r²SCAN predicts that tetragonal AlFe4Ir2Si (P-4m2) has a ρ × λ (worst axis) of 12.3 ×10⁻¹⁶ Ω m² and a degree of transport spin polarisation of 53 %.